crystal & system & functional & remark & vacancy-mediated migration barrier of substitutional Ti on Ru sites along [21̄1̄0], as an Ti–vacancy pair [eV] & vacancy-mediated migration barrier of substitutional Ti on Ru sites along [011̄0], as an Ti–vacancy pair [eV] & Em of the Ti interstitial/interstitialcy along [21̄1̄0] [eV] & Em of the Ti interstitial/interstitialcy along [011̄0] [eV] \\
\hline
Ti diffusion along the coincidence interface of Ru(0001) with Al-terminated α-Al2O3(0001) & coincidence-site match of 3:1 surface cells, θ = 30°, Al₂O₃ strain -1.6%, -1.6% & RPBE & the same calculation in r2SCAN missed its lab check; an idealized interface; the cell's two interfaces act on each other across the thin layer & 1.95 & 1.95 & 1.33 & 1.33 \\